First-principles data

Zn4SeS3 (P-43m) / LDA / density 4.675 g/cm³ / mean distance to the nearest neighbour 2.317 Å / lattice constant a 5.373 Å / mean distance from S to its 4 nearest neighbours 2.307 Å / mean distance from Se to its 4 nearest neighbours 2.388 Å
ordered Si₀.₂₅Ge₀.₇₅O₂ (Immm) / LDA / density 5.868 g/cm³ / mean distance to the nearest neighbour 1.819 Å / lattice constant a 5.648 Å / lattice constant b 6.112 Å / lattice constant c 6.130 Å / mean distance from Si to its 6 nearest neighbours 1.797 Å